- MeNH2 adsorbed on bare Rh(111), coverage 1.01 per nm², intact: vdW-DF2 d_min(N_ads-Rh_surf) 2.23 Å